Simulation summary

At the rev-vdW-DF2 level, an ordered monolayer of the alcohol C10H5F17O (R-OH → RO* + ½ H2, R = 1H,1H,2H,2H-perfluorodecyl) on bare Pt(111) (3.75 molecules per nm², 1 per cell) shows a number of gauche bonds in the tails of 0 per cell, a mean number of bonds to the surface of 1 per molecule and a bond length from the molecule's O to the surface's Pt of 2.01 Å.